r2SCAN+rVV10 run on cinnabar HgTe [P3121], (10-12) surface finished: surface energy σ = 0.32 J/m^2
r2SCAN+rVV10 run on In4GeTe5 [#87], (310) facet finished: surface energy σ = 0.37 J/m^2